{"formula": "pseudobrookite Fe2TiO5", "xc": "r²SCAN+U", "max. atomic moment [μB]": 3.90, "saturation magnetic polarisation Js [T]": 0.00, "energy of the lowest non-ferromagnetic order relative to the ferromagnetic state [meV per magnetic atom]": -116}